Task: estimate the ωB97M-V//ωB97X-D3(BJ) result for gaseous PdF(acac)⁺ (doublet, cation of: (acetylacetonato)fluoropalladium).
Answer: electronic energy difference E(quartet) − E(doublet) 0.48 eV